Calculated properties

Within PBEsol, the (11-20) surface of GaAl2Sb3 (P3m1) (4.4 Å film) (remark: doubtful: it includes the strain energy of another functional's geometry) is found to have a surface formation energy of 0.5 J m⁻². Within PBEsol, a (10-10)-oriented delta′-NNb surface (7.7 Å film) is found to have a surface formation energy of 2.5 J m⁻².